crystal	symmetry	case	functional	result
rhombohedral ScKTe<sub>2</sub>	R-3m, No. 166	-	r2SCAN	high-frequency dielectric constant 7.11
triclinic Ba<sub>2</sub>N<sub>3</sub>	P-1, No. 2	-	LDA	average volume per atom 21.4 Å3/atom
monoclinic NbKOBr<sub>4</sub>	C2, No. 5	-	r2SCAN+rVV10	E<sub>form</sub> -1.71 eV/atom
orthorhombic In<sub>2</sub>Mg<sub>2</sub>Li	Cmcm, No. 63	wavelength: 300, thickness: 10	PBEsol	minimum principal-axis plasma energy ħω_p,min 5.80 eV; second-largest principal plasma energy ħω_p as a fraction of the largest 0.97; 300 nm reflectivity 85 %; plasmonic figure of merit −ε′/ε″ at 300 nm 3.71; lightness L* 92; redness (a*) 1
Li3Ge	R-3m	-	r2SCAN	E<sub>form</sub> -0.38 eV/atom
rhombohedral Al<sub>2</sub>Li<sub>3</sub>	R-3m, No. 166	-	isotropic Eliashberg theory in r2SCAN	isotropic Eliashberg T<sub>c</sub> 0.0 K
K2NaPtGe4	Pmmn	-	r2SCAN+rVV10	total magnetic moment per atom 0.00 μB/atom
orthorhombic PbRa<sub>2</sub>F<sub>6</sub>	Immm, No. 71	-	r2SCAN	E<sub>form</sub> -3.55 eV/atom